Computed values

[vdW-DF3-opt2] Ti6TaMoCu4 (I4/mmm) (remark: doubtful: the cell and its end members may not have kept one structure): mixing enthalpy with respect to P4/mmm Ti3MoCu2 and P4/mmm Ti3TaCu2 = 22.11 meV atom⁻¹